Computed values

According to GAM, Al2ScCu3Se6 (C2, monoclinic) has a hole mass (harmonic mean over directions) of 0.650 m_e.
At the rVV10 level, uranium(VI) oxide (UO3) (P6/mmm, hexagonal) shows a hole mass (harmonic mean over directions) of 0.874 m_e, a shear modulus (Hill average) of 32.46 GPa, a Young's modulus (Hill average) of 92.25 GPa, an elastic constant C11 of 278.4 GPa and an elastic constant C12 of 275.2 GPa.